ωB97X-D3(BJ) predicts that gaseous Ru(OSi(OH)3)Cp has a permanent dipole moment of 1.90 D.